## tetragonal Cu2BeO4 [I41/amd], temperature: 300
r2SCAN+U results
κph ∥ c (300 K, BTE, r2SCAN with Hubbard U): 10.23 W/(m·K)
r2SCAN+U isotope effect P = κ_pure/κ_nat − 1 on the lattice thermal conductivity at 300 K: 2.8 %

## orthorhombic Al15Si3P11 [Pmm2]
r2SCAN meta-GGA results
ρ_calc: 2.30 g cm⁻³
ΔE vs. competing phases: 73 meV atom⁻¹
cohesive energy per atom: 4.12 eV/atom
density of states at the Fermi energy: 0.10 per eV per atom

## trigonal Co4Al2O9 [P-3c1], (01-11)-oriented surface, spin-unpolarized
r2SCAN meta-GGA results
E_surf: 2.40 J m-2

## In7Sb3Te6 [F222]
HSE06 hybrid DFT results
net spin moment: 0.00 μ_B/atom